1. Bi2Sb2Se3 in R-3m, (10-11) surface: r2SCAN+rVV10 work function φ 4.64 eV
2. FeSi₃ in P1̄: r2SCAN meta-GGA E_form -0.09 eV per atom
3. SnGe₂ in Cmc2₁: r2SCAN meta-GGA E_form 0.05 eV per atom
4. CrSn2O6 in P21/c: r2SCAN+U+rVV10 E_form -1.98 eV per atom
5. MnCuPo₂ in P4/nmm: r2SCAN meta-GGA (remark: with spin-orbit coupling) energy relative to the most stable decomposition products 93 meV atom⁻¹
6. K₃Cu₄Te₄ in P6₃/mmc: HSE06+D3 calculated electronic band gap 0.00 eV
7. Ba₅GeN₂ in P2₁/m: r2SCAN+rVV10 (remark: the magnetic order is undecided) net magnetic moment μ 0.06 Bohr magnetons per atom
8. Cu2Zn3S4 in P3m1, no spin: r2SCAN+rVV10 crystal density 4.68 g/cm3, crystal binding energy relative to isolated atoms 3.54 eV per atom, density of states at the Fermi level 0.028 per eV per atom
9. AgSn₂Bi₃ in P3m1: r2SCAN+rVV10 E_form 0.02 eV per atom
10. Ti₄V₃N₈ in R3̄m: r2SCAN meta-GGA calculated electronic band gap 0.00 eV
11. Fe7Co8Sb in Pm-3m, double counting: fixed, bands: r2scan, kelvin: 600: r2SCAN+DMFT at 600 K with a fixed double counting smaller of the magnetic-ion shares of the valence and conduction band edge states in DMFT, taken as 0 when no gap exists or a wide band sets it 0.00 %, mean long-time local moment on iron in dynamical mean-field theory 2.48 Bohr magnetons
12. FeAl₂O₄ in I4₁/amd: r2SCAN+U+rVV10 E_form -2.86 eV per atom [measured: FeAl2O4 (hercynite, Fd-3m): formation enthalpy = -1966.5 kJ/mol (298 K)]
13. Mn₂AlGe₂ in P6₃/mmc: r2SCAN meta-GGA calculated electronic band gap 0.00 eV
14. As2Te3 in Ia-3, (100) surface: r2SCAN+D4 γ_surf 0.30 J/m^2
15. YAg₃PdO₄ in R3: r2SCAN+rVV10 crystal density 6.98 g/cm3, energy relative to the most stable decomposition products 122 meV atom⁻¹, crystal binding energy relative to isolated atoms 4.56 eV per atom
16. Li₃IrH₆ in P3̄1m: HSEsol calculated smallest direct gap 5.05 eV, calculated electronic band gap E_g with SOC included 4.42 eV, crystal density 3.61 g/cm3, energy relative to the most stable decomposition products -122 meV atom⁻¹